Simulation summary

crystal & system & functional & remark & result \\
\hline
a-SiO$_2$ (4.1 OH/nm²) & reaction O-H* + SiMe(NMe2)3 → O-SiMe(NMe2)2* + HNMe2 (SiMe(NMe2)3 = tris(dimethylamino)(methyl)silane), 10 Pa gas pressure, 1.45 nm² cell & transition-state theory on HSE06-D3(BJ)//r²SCAN+rVV10 & r2SCAN+rVV10 missed its lab check on sticking probabilities; one patch of a glass that a learned potential made; the slab has a lower form & log10 of the net rate per site in s⁻¹, ignoring competing reactions (150 °C) -1.0; log10 of the net rate per site in s⁻¹, ignoring competing reactions (250 °C) -1.6; log10 of the net rate per site in s⁻¹, ignoring competing reactions (350 °C) -2.0; log10 of the net rate per site in s⁻¹, ignoring competing reactions (450 °C) -2.3 \\
a-Si$_3$N$_4$ with 4.3 NH$_2$/nm² and 4.3 NH/nm² & reaction Mo(CO)6 → MoC6O6(NH2)* (in which the surface's Si-N bond parts, with what it took from the surface in brackets) at a full inhibitor layer of butyltrihydroxysilane (bound by Si(nBu)(OH)3 + NH2* → SiC4H11O3* + NH3; 3.4 per nm²), less one molecule per cell,, 10 Pa gas pressure, 1.16 nm² cell & transition-state theory on ωB97M-V//r²SCAN+rVV10 & not checked against measurements; its edge-sharing tetrahedra may be unusually reactive; one patch of a glass that a learned potential made; the product can fall back, so it assumes a further step that takes 1 s; the reference layer relaxed to a lower form; the slab has a lower form; with estimated vibrations & log10 of the net rate per site in s⁻¹, ignoring competing reactions (150 °C) -20.1; log10 of the net rate per site in s⁻¹, ignoring competing reactions (250 °C) -17.5; log10 of the net rate per site in s⁻¹, ignoring competing reactions (350 °C) -16.8 \\
amorphous Al2O3 with 7.2 OH per nm² & reaction [C6H5O]* + MoO2Cl2 → Cl* + [C6H5O]MoO2Cl at a full inhibitor layer of phenol (bound by phenol + OH* → C6H5O* + H2O; 3.6 per nm²), less one molecule per cell,, 1.11 nm² cell, gas at 10 Pa & transition-state theory on r²SCAN+rVV10 & not checked against measurements; from a constrained structure, not a true saddle; one patch of a glass that a learned potential made; the slab has a lower form; the top may be a constrained point on the way into the layer; with estimated vibrations & log10 of the net rate per site in s⁻¹, ignoring competing reactions (250 °C) -0.9; log10 of the net rate per site in s⁻¹, ignoring competing reactions (400 °C) -0.8; log10 of the net rate per site in s⁻¹, ignoring competing reactions (550 °C) -0.8 \\
bare W(110) & reaction [C2H6N]* + HfCp2Cl2 → Cl* + [C2H6N]Hf(C5H5)2Cl (HfCp2Cl2 = dichlorobis(cyclopentadienyl)hafnium) at a full inhibitor layer of bis(dimethylamino)dimethylsilane (bound by SiMe2(NMe2)2 → SiC4H12N* + C2H6N*; 1.3 per nm²), 1.48 nm² cell, gas at 10 Pa & transition-state theory on rev-vdW-DF2//r²SCAN+rVV10 & not checked against measurements; from a constrained structure, not a true saddle; with estimated vibrations & log10 of the net rate per site in s⁻¹, ignoring competing reactions (150 °C) -19.0; log10 of the net rate per site in s⁻¹, ignoring competing reactions (250 °C) -15.8; log10 of the net rate per site in s⁻¹, ignoring competing reactions (350 °C) -13.5 \\
pristine Ru(0001) & reaction C2H5S* → C2H5* + S* at a full inhibitor layer of ethanethiol (bound by EtSH → C2H5S* + ½ H2; 6.3 per nm²), surface cell area 1.57 nm² & transition-state theory on rev-vdW-DF2//r²SCAN+rVV10 & r2SCAN+rVV10 missed its lab check on layers' densities and losses; its electronic state is in doubt; the loss may only thin the layer; the product can fall back, so it assumes a further step that takes 1 s; the products may lie far above their lowest places & log10 of the net rate per site in s⁻¹, ignoring competing reactions (150 °C) -0.1; log10 of the net rate per site in s⁻¹, ignoring competing reactions (250 °C) -0.1; log10 of the net rate per site in s⁻¹, ignoring competing reactions (350 °C) -0.1; log10 of the net rate per site in s⁻¹, ignoring competing reactions (450 °C) -0.1 \\
a-HfO$_2$ (6.7 OH/nm²) & reaction O-[C4H12NSi]* + HfCp(NMe2)3 → O-Hf(C5H5)(NMe2)2* + [C4H12NSi]NMe2 (HfCp(NMe2)3 = (cyclopentadienyl)tris(dimethylamido)hafnium) at a full inhibitor layer of bis(dimethylamino)dimethylsilane (bound by SiMe2(NMe2)2 + H* → SiC4H12N* + C2H7N; 1.7 per nm²), less one molecule per cell,, 10 Pa gas pressure, 1.19 nm² cell & transition-state theory on rev-vdW-DF2//r²SCAN+rVV10 & not checked against measurements; from a constrained structure, not a true saddle; one patch of a glass that a learned potential made; with estimated vibrations & log10 of the net rate per site in s⁻¹, ignoring competing reactions (150 °C) -17.3; log10 of the net rate per site in s⁻¹, ignoring competing reactions (250 °C) -15.4; log10 of the net rate per site in s⁻¹, ignoring competing reactions (350 °C) -14.0 \\
amorphous WO$_3$, OH coverage 4.1 nm⁻² (native WOx model) & reaction Ru(tmm)(CO)3 → Ru(tmm)(CO)2* + CO (Ru(tmm)(CO)3 = tricarbonyl(trimethylenemethane)ruthenium) at a full inhibitor layer of acetic acid (bound by AcOH + OH* → C2H3O2* + H2O; 3.4 per nm²), 10 Pa gas pressure, 1.46 nm² cell & transition-state theory on rev-vdW-DF2//r²SCAN+rVV10 & not checked against measurements; from a constrained structure, not a true saddle; one patch of a glass that a learned potential made; with estimated vibrations & log10 of the net rate per site in s⁻¹, ignoring competing reactions (150 °C) -13.6; log10 of the net rate per site in s⁻¹, ignoring competing reactions (250 °C) -11.1; log10 of the net rate per site in s⁻¹, ignoring competing reactions (350 °C) -9.4 \\